Calculated properties

Crystal	Space group	Method	Remark	Energy of mixing from Fe5Sb4 and Co5Sb4 in the I4/m structure [meV/atom]
FeCo4Sb4	I4/m	SevenNet-l3i5 (machine-learned potential)	doubtful: the cell and its end members may not have kept one structure	-24.23